Computed values

- sulfur vacancy with an added nitrogen atom near the interface of amorphous Al2O3 deposited on monolayer MoS2, d = 1.5 Å from interface 1 into ML MoS2: TASK (remark: one site in one model; the same calculation in HSE06 missed its lab check) defect level (+1/0) above the valence band edge of monolayer MoS2 0.23 eV, defect level (0/-1) above the valence band edge of monolayer MoS2 0.80 eV